{"compound": "C₁₂H₆F₄", "space_group": "P1̄", "method": "r2SCAN+rVV10", "valence-band hole effective mass at an angle of 4° to a [m_0]": 2.2, "effective hole mass at 22 degrees from the direction perpendicular to the a–c plane [m_0]": 22}
{"compound": "Cs₂Pa₂S₅", "space_group": "Cmce", "method": "r2SCAN+rVV10", "b-axis hole mass mh,b [m_0]": 3.0, "hole mass parallel to the c-axis [m_0]": 3.1}
{"compound": "Li2MnBr6", "space_group": "P-31m", "method": "r2SCAN+U+rVV10", "hole effective mass mh* in the (001) plane [m_0]": 4.2, "hole mass parallel to the c-axis [m_0]": 0.92}
{"compound": "Rb₃In₃RhO₈", "space_group": "R3̄m", "method": "DFT-r2SCAN", "hole effective mass mh* in the (001) plane [m_0]": 3.9, "hole mass parallel to the c-axis [m_0]": 11}
{"compound": "AsS₅Cl", "space_group": "P1", "method": "r2SCAN+rVV10", "m* of holes at 4° from the c-axis [m_0]": 0.67, "hole effective mass along a direction 14° from [11̄0] [m_0]": 1.6, "hole effective mass along a direction 15° from [110] [m_0]": 7.2}
{"compound": "Ba₂PH", "space_group": "P2₁/c", "method": "r2SCAN+rVV10", "b-axis hole mass mh,b [m_0]": 0.49, "hole effective mass along a direction 6° from [101̄] [m_0]": 0.73, "hole effective mass along a direction 8° from [101] [m_0]": 4.9}
{"compound": "TaIrSe₄", "space_group": "Cm", "method": "r2SCAN+rVV10", "hole effective mass at 15° from the a* axis [m_0]": 0.84, "b-axis hole mass mh,b [m_0]": 1.1, "m* of holes at 15° from the c-axis [m_0]": 2.6}
{"compound": "CsCd2Cl5", "space_group": "Cmcm", "method": "r2SCAN+rVV10", "hole mass parallel to the c-axis [m_0]": 0.57, "b-axis hole mass mh,b [m_0]": 7.1, "hole effective mass along the a axis [m_0]": 24}
{"compound": "CaLaAgSe3", "space_group": "P21/m", "method": "r2SCAN+rVV10", "b-axis hole mass mh,b [m_0]": 0.35, "hole effective mass along the a axis [m_0]": 5.9}
{"compound": "KTlBeBr₄", "space_group": "P2₁/m", "method": "r2SCAN+rVV10", "hole effective mass at 14° from the c* axis [m_0]": 1.2, "b-axis hole mass mh,b [m_0]": 2.0, "valence-band hole effective mass at an angle of 14° to a [m_0]": 2.6}
{"compound": "Mn₃In₂F₈", "space_group": "C2/m", "method": "r2SCAN+U+rVV10", "valence-band hole effective mass at an angle of 19° to a [m_0]": 2.4, "hole effective mass at 19° from the c* axis [m_0]": 4.8, "b-axis hole mass mh,b [m_0]": 6.9}
{"compound": "Ca2B2O5", "space_group": "P21/c", "method": "DFT-r2SCAN", "b-axis hole mass mh,b [m_0]": 4.8, "hole effective mass along the a axis [m_0]": 9.6}